Calculated properties

* PtRhTe2 in #160: r2SCAN+rVV10 net magnetization 0.0 μB/atom
* Ag2PdBr6 in C2: DFT-r2SCAN V/N 28 Å3/atom
* Re3Os6Pd in Amm2: DFT-r2SCAN B_0 395 GPa
* lithium ferrite in #216: r2SCAN+U ΔE_f -1.7 eV atom⁻¹
* AgAsS2 in #8: DFT-PBE net magnetization 0.0 μB/atom
* AlEu2O6Si in #139: DFT-r2SCAN (remark: the magnetic order is undecided) volume magnetization μ_0M 1.50 T, absolute DOS spin polarization at E_F 100 %, min(E_non-FM) − E_FM 3 meV per magnetic atom
* BaMn3O4 in Cm: r2SCAN+U calculated electronic band gap 2.0 eV
* VO(OH) in Pnma: r2SCAN+U net magnetization 0.5 μB/atom